Calculated properties

the reaction cyclo[C(C(C)(CH2))CHCHCCHCH]* + O* → cyclo[C(C(C)(CH))CHCHCCHCH]* + OH* on Ru(10-11)
functional: r²SCAN+rVV10//rev-vdW-DF2
remark: not checked against measurements
surface reaction energy ΔE, each adsorbate in its own cell: 0.51 eV